According to MACE-MPA-0 (machine-learned potential), AlAs₂Ga₂InN₂ (No. 7) (2 + 2 superlattice) has a Voigt–Reuss–Hill shear modulus of 33.26 GPa and a polycrystalline Young's modulus (Hill) of 87.00 GPa.

According to SevenNet-0 (machine-learned potential), HfZrSn2O8 (P-1) (1 + 1 superlattice) has a Voigt–Reuss–Hill shear modulus of 82.41 GPa, a polycrystalline Young's modulus (Hill) of 214.3 GPa, a Γ-point frequency of the computational cell's topmost phonon branch of 725.5 1/cm, a ν (Hill average) of 0.300, a polycrystalline longitudinal elastic wave velocity vl of 6.498 km/s and a transverse acoustic velocity vT in polycrystalline form of 3.471 km/s.

At the PET-MAD-S 1.6+D3(BJ) (machine-learned potential) level, AlGaN₆Sc₄ (No. 47) (1 + 1 superlattice) shows a Voigt–Reuss–Hill shear modulus of 155.9 GPa and a polycrystalline Young's modulus (Hill) of 375.5 GPa.

At the PET-OMat-S (machine-learned potential) level, CoCu₂Ni₄Pt (No. 156) (1 + 1 superlattice) shows a Voigt–Reuss–Hill shear modulus of 73.10 GPa, a polycrystalline Young's modulus (Hill) of 194.3 GPa, an elastic modulus C11 of 317.4 GPa, an elastic modulus C12 of 146.5 GPa, an elastic modulus C13 of 116.8 GPa and an elastic modulus C33 of 308.0 GPa.

At the MACE-MPA-0 (machine-learned potential) level, Ta2ZrNbSi3Ge (Pm) (1 + 1 superlattice) shows a Voigt–Reuss–Hill shear modulus of 65.04 GPa, a polycrystalline Young's modulus (Hill) of 169.6 GPa, a Γ-point frequency of the computational cell's topmost phonon branch of 336.0 1/cm, a ν (Hill average) of 0.304, a polycrystalline longitudinal elastic wave velocity vl of 5.153 km/s and a transverse acoustic velocity vT in polycrystalline form of 2.735 km/s.

According to PET-OMAD-S+D3(BJ) (machine-learned potential), BaMoO₆SrZn (No. 216) (1 + 1 superlattice) has a Voigt–Reuss–Hill shear modulus of 67.81 GPa, a polycrystalline Young's modulus (Hill) of 177.1 GPa, a Γ-point frequency of the computational cell's topmost phonon branch of 821.8 1/cm, a ν (Hill average) of 0.306, a polycrystalline longitudinal elastic wave velocity vl of 6.155 km/s and a transverse acoustic velocity vT in polycrystalline form of 3.254 km/s.

According to PET-OMat-S (machine-learned potential), CaLaPbSn₅ (No. 25) (1 + 1 superlattice) has a Voigt–Reuss–Hill shear modulus of 19.24 GPa, a polycrystalline Young's modulus (Hill) of 50.74 GPa, a Γ-point frequency of the computational cell's topmost phonon branch of 160.7 1/cm, a ν (Hill average) of 0.319, a polycrystalline longitudinal elastic wave velocity vl of 3.160 km/s and a transverse acoustic velocity vT in polycrystalline form of 1.630 km/s.

At the Stillinger-Weber (force field) level, CdHgS₂Se₂Zn₂ (No. 156) (1 + 1 superlattice) shows a Voigt–Reuss–Hill shear modulus of 32.60 GPa, a polycrystalline Young's modulus (Hill) of 84.53 GPa, an elastic modulus C11 of 114.0 GPa, an elastic modulus C12 of 47.08 GPa, an elastic modulus C13 of 44.42 GPa and an elastic modulus C33 of 122.6 GPa.

At the PET-OMat-S (machine-learned potential) level, CoMnNi₃Pt₃ (No. 47) (2 + 2 superlattice) shows a Voigt–Reuss–Hill shear modulus of 91.22 GPa and a polycrystalline Young's modulus (Hill) of 232.9 GPa.

According to MACE-MPA-0+D3(BJ) (machine-learned potential), LiNaNbO₆Ta (No. 146) (1 + 1 superlattice) has a Voigt–Reuss–Hill shear modulus of 66.50 GPa, a polycrystalline Young's modulus (Hill) of 167.4 GPa, an elastic modulus C11 of 210.0 GPa, an elastic modulus C12 of 62.62 GPa, an elastic modulus C13 of 71.92 GPa and an elastic modulus C33 of 208.0 GPa.